scandium thallium indium telluride Sc3TlIn2Te6 [C2/m] by HSE06 → ΔHf -1.0 eV atom⁻¹
YAg2In4 intermetallic [P4/mmm] by PBEsol → calculated Eg 0.0 eV